DFT results

* alpha-quartz silicon(IV) oxide (P3_221, trigonal), (C_O + C_Si) complex, charge +1, spin 1/2, about C1 symmetry, nucleus: O with 1 C at 1.33 Å and 1 Si at 1.67 Å, 1.33 Å from the atom with the most spin: DD-PBE0 on HSE06 geometries isotropic ¹⁷O hyperfine coupling a -24.5 MHz, axial ¹⁷O hyperfine coupling b (A∥ = a + 2b) -29.8 MHz, quadrupole coupling eQVzz/h of ¹⁷O -9.80 MHz, net spin on the atom (in its Voronoi cell) 0.153 electrons
* m-hafnium(IV) oxide, P_O defect, charge +2, spin 1/2, on the O site with 3 Hf at a mean 2.08 Å, about C1 symmetry, nucleus: O with 4 Hf at 2.04 to 2.27 Å, 2.55 Å from the atom with the most spin: HSE06 (remark: this charge is never the stable one) isotropic ¹⁷O hyperfine coupling a -12.6 MHz, axial ¹⁷O hyperfine coupling b (A∥ = a + 2b) -3.53 MHz, quadrupole coupling eQVzz/h of ¹⁷O -1.37 MHz, field-gradient asymmetry η 0.68, net spin on the atom (in its Voronoi cell) 0.024 electrons, net s spin on the atom (in its PAW sphere) 0.002 electrons